formula & space group & method & reflectance (450 nm) [%] & reflectance (550 nm) [%] & reflectance (633 nm) [%] & reflectance (650 nm) [%] \\
\hline
rhombohedral Au$_{12}$Ca$_{2}$Pd$_{5}$ & R$\bar{3}$m, no. 166 & DFT (r2SCAN) & 53 & 53 & 58 & 58 \\
tetragonal AsCoNi & P4/nmm, no. 129 & DFT (r2SCAN) & 50 & 54 & 58 & 58 \\
monoclinic Nb$_{2}$SiTe$_{4}$ & P2/m, no. 10 & r2SCAN+rVV10 & 40 & 42 & 42 & 41 \\
La2Ni4GaGe3 & P-4m2 & DFT (r2SCAN) & 40 & 47 & 52 & 53 \\
hexagonal Cd$_{2}$HgMg$_{6}$ & P$\bar{6}$2m, no. 189 & DFT (r2SCAN) & 85 & 84 & 84 & 84 \\
orthorhombic MoRh$_{2}$Zn$_{2}$ & Cmmm, no. 65 & DFT (r2SCAN) & 63 & 69 & 65 & 64 \\
tetragonal Hf$_{2}$Nb$_{2}$Rh & I4/mmm, no. 139 & DFT (r2SCAN) & 57 & 56 & 56 & 57 \\
monoclinic LaRhSn & C2/m, no. 12 & DFT (r2SCAN) & 43 & 46 & 48 & 48 \\
orthorhombic CaLa$_{2}$Sn$_{5}$ & Cmcm, no. 63 & DFT (r2SCAN) & 54 & 57 & 60 & 60 \\
tetragonal Ag$_{5}$Al$_{2}$Mg & I4/mmm, no. 139 & DFT (r2SCAN) & 62 & 65 & 63 & 62 \\
tetragonal Ge$_{2}$Ni$_{9}$Pt & P4/mmm, no. 123 & DFT (r2SCAN) & 61 & 65 & 68 & 68 \\
Y2Ni2Ga & Cmmm & DFT (r2SCAN) & 51 & 54 & 58 & 58 \\
monoclinic BaMg$_{3}$Pt$_{2}$ & C2/m, no. 12 & DFT (r2SCAN) & 46 & 62 & 66 & 66 \\
orthorhombic GaRh$_{3}$ & Pmmn, no. 59 & DFT (r2SCAN) & 61 & 64 & 67 & 68 \\
tetragonal Ga$_{2}$InLa & P4/mmm, no. 123 & DFT (r2SCAN) & 73 & 74 & 74 & 74 \\
Y6Te5S & C2/m & r2SCAN+rVV10 & 18 & 30 & 43 & 45 \\